{"compound": "the reaction cyclo[CCCHCHCH]* → CCHCHCHC* on Mo(110) precovered with 10.7 O per nm²", "system": "1.12 nm² cell", "method": "RPBE//rev-vdW-DF2", "remark": "the layer rearranges into a higher form than its reference, and a lower one may exist; the layer has a lower arrangement that the search missed; the barrier may be far too high, as the path may not begin at the reactant's lowest pose", "reverse activation barrier from the adsorbed product [eV]": 1.06}